Simulation summary

compound, space group, system, theory, remark, result, experiment
orthorhombic CdMgO₄Zn₂, Amm2, "Cd-site Ag, x_Ag = 12.5%", PBE, -, total spin moment per cell 1 μ_B; max. atomic spin moment m_s 0.281 μ_B, -
hcp Cu, P63/mmc, "(0001) surface, 12.6 Å film", r2SCAN, doubtful: it includes the strain energy of another functional's geometry, surface energy per unit area 1.5 J/m2, "Cu (Fm-3m): mean surface energy 1.7 J/m² (approximate, solid-vapour)"
hexagonal MoN₂Nb, P6̄m2, "Nb-site Ta, 1 of 8 replaced", r2SCAN, -, a-axis length 2.915 angstrom; c lattice constant 11.38 angstrom; average distance from the dopant site to its 6 nearest neighbors 2.204 angstrom; relative variation of the volume per atom -0.028 %, -
hexagonal MoS₂Se₂W, P6̄m2, "Mo-site Cr, 1 of 4 replaced", MACE-MPA-0+D3(BJ) (machine-learned potential), -, substitution energy E_sub 1.3 eV, -